Simulation summary

Q: What does r2SCAN+rVV10 with PBEsol's Born charges and ε∞ give for rutile TiO2 with 1 Be for Ti and 2 Ta for Ti in 16 formula units (lowest arrangement found, stress-free, space group Cm, the ideal rutile cell's axes a ≤ b, single domain at 0 K and fixed strain) (remark: this method missed its lab check; the rutile cell is partly reconstructed; the rutile cell can't hold a distortion that may lower it; the cell is polar, so this may be a frozen ferroelectric's response; undoped rutile TiO2 comes out much too soft)?
A: The lowest principal static permittivity is 104, the middle principal static permittivity is 117 and the highest principal static permittivity is 182.

Task: estimate the DFT-r2SCAN result for S at the Σ11 (113)[1-10] symmetric tilt grain boundary in fcc Cu (one solute atom per 0.85 nm²) (remark: only its sign was checked against measurements).
Answer: Rice-Wang change in the work of separation per solute atom (negative if embrittling) (solute at its most stable site on either fracture surface) -2.23 eV and change in the work of separation per area (solute at its most stable site on either fracture surface) -0.42 J/m²

Q: What does PBEsol + Kubo-Greenwood give for randomly distributed N interstitials in hexagonal ruthenium (P63/mmc, no. 194) (6.2 per 100 lattice sites, atoms at rest, averaged over directions) (remark: not checked against measurements)?
A: The residual resistivity is 32.3 μΩ cm and the residual resistivity per defect concentration is 5.2 μΩ cm per % of sites.

Q: What does transition-state theory on r2SCAN+rVV10 give for the reaction O-H* + SiMe2(NMe2)2 → O-SiMe(NMe2)2* + CH4 (first ligand exchange) on low-cristobalite SiO2(101) with 4.9 single silanol groups per square nanometre (1.63 nm² cell) (remark: this method missed its lab check on barriers)?
A: The log10 of the rate constant of crossing the barrier in s⁻¹ (from the adsorbed state, 100 °C) is -14.1, the log10 of the rate constant of crossing the barrier in s⁻¹ (from the adsorbed state, 200 °C) is -8.4, the log10 of the rate constant of crossing the barrier in s⁻¹ (from the adsorbed state, 300 °C) is -4.6 and the log10 of the rate constant of crossing the barrier in s⁻¹ (from the adsorbed state, 400 °C) is -2.0.

Task: estimate the r2SCAN+rVV10 result for a Pca2_1 ZrO2 (001) slab in vacuum (4 cation layers) (polar axis c, bare, faces named by its polarization as cut) (remark: not checked against measurements; the film left that phase as it relaxed, and what it became depends on the search).
Answer: mean bond length in cation layer 1 (counted from the polarization's positive face) 2.061 Å, mean bond length in cation layer 2 (counted from the polarization's positive face) 2.118 Å, mean bond length in cation layer 3 (counted from the polarization's positive face) 2.118 Å and mean bond length in cation layer 4 (counted from the polarization's positive face) 2.061 Å

Q: What does DFT-HSE06 give for Li on B's site in h-BN (P63/mmc)?
A: The highest stable charge is 0.00 e and the lowest stable charge is -2 e.

Q: What does rev-vdW-DF2 give for P2* on Al/Co-terminated CoAl(110) (remark: this method missed its lab check)?
A: The formation energy (against PH3(g) and H2(g)) is -2.41 eV.

Task: estimate the PBE0-D3(BJ) result for the gas-phase reaction [GeBr2]2 → 2 GeBr2 (remark: not checked against measurements).
Answer: dissociation enthalpy at 298 K 87.1 kJ/mol and reaction entropy at 298 K and 1 bar 171 J/(mol K)

Q: What does PBE0-D3(BJ)//ωB97X-D3(BJ) give for dissociative ionization of gaseous MoO2HCl into MoO2Cl + H⁺ + 2 e⁻ by electron impact (remark: not checked against measurements)?
A: The thermochemical threshold energy at 0 K is 16.50 eV.

Task: estimate the HSE06 on r2SCAN+rVV10 geometries result for (Ta, N)-codoped Hf0.5Zr0.5O2 in the antipolar Pbca structure (6.25% cation and 3.12% anion substitution, respectively) (stress-free, one quasi-random Hf15Zr15Ta2O62N2 cell) (remark: not checked against measurements).
Answer: computed band gap (counting any defect levels) 4.91 eV

Task: estimate the scalar-relativistic Hartree-Fock result for an isolated Ne⁰–Cr⁰ atom pair (lowest electronic state found, head-on collision, by centre-of-mass energy) (remark: not checked against measurements).
Answer: distance of closest approach (at 1 eV) 1.997 Å, distance of closest approach (at 3 eV) 1.676 Å, distance of closest approach (at 10 eV) 1.364 Å, distance of closest approach (at 30 eV) 1.117 Å, distance of closest approach (at 100 eV) 0.824 Å and distance of closest approach (at 300 eV) 0.588 Å

Q: What does DFT-PBEsol give for layered hexagonal (held flat) Al0.67Sc0.33N with Ga on 8.33% of the cation sites (clamped to the wurtzite phase's (0001) plane at +2% biaxial strain, one quasi-random Al28Sc16Ga4N48 cell) (remark: not checked against measurements)?
A: The lattice constant a is 3.337 Å and the lattice constant c is 4.415 Å.